With HSE06@PBE, we obtain for InAl3N4 (I4/mmm, #139) (uniaxial [001] strain of -1.2%) a calculated Eg^dir of 4.513 eV. Calculations on sudovikovite (PtSe2) with r²SCAN+D3(BJ) yield a DOS within ~0.2 eV of EF of 0.158 states/eV per atom and an average vF of 3.380 10⁵ m/s.